optB88-vdW//rev-vdW-DF2 run on the reaction RuH2(PF3)4* → RuH(PF3)4* + H* on Ru(0001) precovered with 7.5 O per nm², 1.59 nm² cell (remark: the same calculation in rev-vdW-DF2 missed its lab check on clean surfaces' barriers; an adsorbed state may be short-lived; it may split as it lands) finished: forward barrier E_a,fwd, referenced to the adsorbed reactant = 0.54 eV
RPBE//rev-vdW-DF2 run on conversion of surface-bound Rh(N,N′-dimethylacetamidinato)(CO)₂ into Rh(CH₃NC(CH₃)NCH₂)(CO)₂* and an adsorbed H atom on a (111) rhodium surface with a coadsorbed CH₃ layer of 6.4 per nm², 1.57 nm² cell, Me-amd: N,N'-dimethylacetamidinate finished: forward barrier E_a,fwd, referenced to the adsorbed reactant = 1.42 eV, transition-state energy relative to that on the clean surface, both referenced to the gas phase = 1.99 eV